First-principles data

Calculations on ZnIn2SnO6 (R3) (temperature: 300) with Boltzmann equation in PET-OMAD, on a structure that the potential relaxed and DFT didn't yield a mean lattice thermal conductivity at 300 K by the Boltzmann equation in a learned potential of 5.82 W/(m K), a lattice thermal conductivity in its best direction at 300 K by the Boltzmann equation in a learned potential of 6.14 W/(m K), a lattice thermal conductivity in its worst direction at 300 K by the Boltzmann equation in a learned potential of 5.18 W/(m K), a ratio of the best direction's lattice thermal conductivity to the worst's at 300 K by the Boltzmann equation in a learned potential of 1.18, a mean lattice thermal conductivity with one isotope of each element at 300 K by the Boltzmann equation in a learned potential of 5.86 W/(m K) and a mean width of the phonons, as a share of their frequency, at 300 K by the Boltzmann equation in a learned potential of 2.36 %.

Calculations on Bi1 In4 Sb3 (#215) with r²SCAN+rVV10 yield a width of the hyperbolic range of photon energy of 0.00 eV, a chroma C* of 4, a lightness L* of 69, a redness a* of 2, a yellowness b* of 4 and a share of sunlight that a flat surface absorbs of 58 %.

With DFT-r2SCAN, we obtain for Tm2Sc3S6 (C2/m) (remark: 4f moments left out) a magnetic moment of 0.00 μB/atom.

With Ziman's formula (on r²SCAN's electron-phonon coupling, with PBEsol's spin-orbit correction), we obtain for Ge1 Sb3 Zr5 (#193) a rise of the phonon-limited resistivity with temperature at 300 K of 0.361 % per K.

With Boltzmann equation in r²SCAN, we obtain for Ag2 Al2 S3 Se1 (#5) a share of the lattice thermal conductivity that is tunnelling between modes at 300 K by the Boltzmann equation in r2SCAN of 17.38 %, a ratio of the best direction's lattice thermal conductivity to the worst's at 300 K by the Boltzmann equation in r2SCAN of 1.18, a lattice thermal conductivity in its worst direction at 300 K by the Boltzmann equation in r2SCAN of 0.82 W/(m K), a mean width of the phonons, as a share of their frequency, in r2SCAN at 300 K of 4.4 % and a mean lattice thermal conductivity in r2SCAN at 300 K of 0.878 W/(m K).

With DFT-r2SCAN, we obtain for the (311) surface of Ni2 O1 Ti4 (#227) a surface energy of 2.40 J/m2.

With r²SCAN+U, with HSE06's ε∞, we obtain for gamma-LiFeO$_{2}$ a static dielectric constant of 28.2.

Calculations on Ba2 O5 Ru1 (#107) with DFT-r2SCAN yield a formation energy of -2.06 eV/atom.